thermal ALD of platinum on Pt(111) with Pt(CH$_2$CHCH$_2$)$_2$ as the precursor, followed by O$_2$ and then NH$_3$, doses: 10 Pa for 2 s then 100 Pa for 10 s then 100 Pa for 10 s, with 5 s purges; a mean-field microkinetic model on optB88-vdW//rev-vdW-DF2 (worse than guessing on published processes) (remark: this model missed its lab check; the precursor already loosens a ligand as it lands; the model has no sink for the precursor's carbon, so any that stays limits growth; no sign that the precursor is stable; near this end, growth that counts as self-limited may still rise with the dose); upper temperature limit of the ALD window (scanned from 50 to 400 °C): 300 °C
thermal ALD of Ni on Ni(111) using Ni(dmap)2 followed by NH$_3$ and then H$_2$, doses: 10 Pa for 2 s then 100 Pa for 10 s then 100 Pa for 10 s, with 5 s purges, dmap: 1-dimethylamino-2-propoxide; a mean-field microkinetic model on optB88-vdW//rev-vdW-DF2 (worse than guessing on published processes) (remark: this model missed its lab check; the model has no sink for the precursor's carbon, so any that stays limits growth; no sign that the precursor is stable); upper temperature limit of the ALD window (scanned from 50 to 400 °C): 300 °C
thermal Ir ALD on Ir(100) using (MeCp)Ir(COD) followed by H$_2$O, doses: 10 Pa for 2 s then 100 Pa for 10 s, with 5 s purges, cod: 1,5-cyclooctadiene; a mean-field microkinetic model on r2SCAN+rVV10//rev-vdW-DF2 (worse than guessing on published processes) (remark: this model missed its lab check; the model has no sink for the precursor's carbon, so any that stays limits growth; no sign that the precursor is stable); upper temperature limit of the ALD window (scanned from 50 to 400 °C): 400 °C
thermal ALD of Cu on Cu(111) from [Cu(iPr-amd)]2, then chd, doses: 10 Pa for 2 s then 100 Pa for 10 s, with 5 s purges, chd: 1,3-cyclohexadiene, iPr-amd: N,N'-diisopropylacetamidinate; a mean-field microkinetic model on r2SCAN+rVV10//rev-vdW-DF2 (worse than guessing on published processes) (remark: this model missed its lab check; the precursor already loosens a ligand as it lands; the model has no sink for the precursor's carbon, so any that stays limits growth; no sign that the precursor is stable); upper temperature limit of the ALD window (scanned from 50 to 400 °C): 75 °C
thermal ALD of Co on Co(0001) from CoCp(CO)2, then H2O, doses: 10 Pa for 2 s then 100 Pa for 10 s, with 5 s purges; a mean-field microkinetic model on rev-vdW-DF2 (worse than guessing on published processes) (remark: this model missed its lab check; may miss an oxide, with no Hubbard U; the model has no sink for the precursor's carbon, so any that stays limits growth; no sign that the precursor is stable; rests on which adsorbates are assumed to crowd each other; the precursor may go on decomposing, so the real window may end far lower; the film may be impure); upper temperature limit of the ALD window (scanned from 50 to 400 °C): 400 °C
thermal ALD of W on W(110) from WCl5, then Si2H6, doses: 10 Pa for 2 s then 100 Pa for 10 s, with 5 s purges; a mean-field microkinetic model on RPBE//rev-vdW-DF2 (worse than guessing on published processes) (remark: this model missed its lab check; some by-products' volatility is assumed; near this end, etching may be this functional's error); upper temperature limit of the ALD window (scanned from 50 to 400 °C): 375 °C
thermal atomic layer deposition of ruthenium on Ru(10$\bar{1}$5) from Ru(Me-amd)2(CO)$_2$, O$_3$ and H$_2$ dosed in that order, doses: 10 Pa for 2 s then 100 Pa for 10 s then 100 Pa for 10 s, with 5 s purges, Me-amd: N,N'-dimethylacetamidinate; a mean-field microkinetic model on r2SCAN+rVV10//rev-vdW-DF2 (worse than guessing on published processes) (remark: this model missed its lab check; every site acts as a step edge in the model; the precursor already loosens a ligand as it lands; the model has no sink for the precursor's carbon, so any that stays limits growth; no sign that the precursor is stable); upper temperature limit of the ALD window (scanned from 50 to 400 °C): 400 °C